Calculated properties

SrAg3Ga (I4mm), (100) surface, 7.0 Å film by hybrid DFT (HSE06) → calculated band gap 0.00 eV
Zr₂Ni₂GeSb(110) surface (I4̄2d), 6.3 Å thin film by DFT-PBEsol → calculated band gap 0.00 eV
Y₂ScRh₃, (010)-oriented film, slab thickness ca. 14 Å, Miller indices {110} in the underlying cubic lattice, Ir substitution at the outermost Rh positions by HISS+SOC → calculated band gap 0.00 eV
Pt₃Zn₂(101̄1) surface (R3̄m), 9.7 Å thin film by DFT (LDA) → calculated band gap 0.00 eV
MoNiCu(112̄0) surface (P6̄m2), 8.2 Å thin film by HISS → calculated band gap 0.00 eV
Rb2LiCrBr6 (P-3m1), (10-10) surface, 6.3 Å film by hybrid DFT (HSE06) → calculated band gap 3.16 eV
Sc₃Ru₂Pt(101) surface (P4/mmm), 12.2 Å thin film by hybrid DFT (HSE06) → calculated band gap 0.00 eV
rutile vanadium dioxide(001) surface (P4₂/mnm), 5.6 Å thin film by DFT (r2SCAN) → calculated band gap 0.00 eV [experiment: bulk VO2 (phase not stated): optical gap = 0.6 eV (threshold of d-d transitions, semiconducting phase, optical absorption)]
Ca₂C₃ (Pnnm) by Hartree-Fock → calculated band gap 7.61 eV
Ti₆CuRhPt₄ (I4/mmm) by hybrid DFT (HSE06) → calculated band gap 0.00 eV
Zn₃In, (001)-oriented film, thickness ~8 Å, Cd replacing the outermost In atoms by HSE12s → calculated band gap 0.00 eV
AgCu₂Al₂(100) surface (P4/mbm), 7.1 Å thin film by hybrid DFT (HSE06) → calculated band gap 0.00 eV
Zn₆Sb₃AsO₁₂ (Pc) by DFT (r2SCAN) → calculated band gap 3.67 eV
ZrW2MoN2 (P4mm), (110) surface, 8.5 Å film by hybrid DFT (HSE06) → calculated band gap 0.00 eV
W₂MoCrN₄ (P6̄m2) by hybrid DFT (HSE06) → calculated band gap 0.00 eV
Sc2NiCu6 (C2/m), (100) surface, 10.9 Å film by hybrid DFT (HSE06) → calculated band gap 0.00 eV
ZrGe2O6 (P-31m), (11-20) surface, 9.8 Å film by HSEsol → calculated band gap 5.37 eV
La₆RhSn₂ (P6̄2m) by DFT-PBEsol → calculated band gap 0.00 eV
K2HgGeSe4 (I-42m), (100) surface, 7.9 Å film by hybrid DFT (HSE06) → calculated band gap 2.99 eV
Ca4N2ClI (R-3m), (11-20) surface, 9.2 Å film by hybrid DFT (HSE06) → calculated band gap 1.90 eV
TlTaSe₃ (Pnma) by HSE12 → calculated band gap 1.12 eV
BaAgZn2 (R-3m), (11-20) surface, 6.7 Å film by MS-PBEl → calculated band gap 0.00 eV
PbCdSn₂Te₄(010) surface (C2/m), 11.1 Å thin film by DFT (r2SCAN) → calculated band gap 0.43 eV
Fe₃Al₂Ge(101̄0) surface (P6₃/mmc), 8.4 Å thin film by HSEsol → calculated band gap 0.00 eV
ordered YPTe₀.₅Se₀.₅ (P1̄) by AM05 → calculated band gap 0.00 eV
dicopper tin trisulfide (Cu₂SnS₃) (Fdd2), (010) facet, 5.7 Å thin film by HISS → calculated band gap 1.10 eV
TiV2 (P63/mmc), (10-10) surface, 13.0 Å film by DFT (r2SCAN) → calculated band gap 0.00 eV
ordered GaP₀.₄As₀.₂Sb₀.₄(010) surface (Imm2), 8.1 Å thin film by DFT-PBEsol → calculated band gap 0.50 eV
La₂OSe₂ (Cmc2₁) by DFT (r2SCAN) → calculated band gap 2.42 eV
BiNO4 (Aem2) by rVV10 → calculated band gap 2.64 eV
CuSnBi (F4̄3m) by DFT (LDA) → calculated band gap 0.00 eV
L12-ordered Fe₃Pd by PBEsol+DMFT → calculated band gap 0.00 eV